r²SCAN predicts that a substitutional bismuth impurity next to a substitutional bismuth impurity in diamond-cubic Ge (Fd-3m) (at the measured lattice, charge 0, atom: Bi with 6 Ge at 2.66 to 3.21 Å and 1 Bi at 3.30 Å, part of the defect) has a ground-state partial charge on bismuth from Bader analysis of 0.12 e.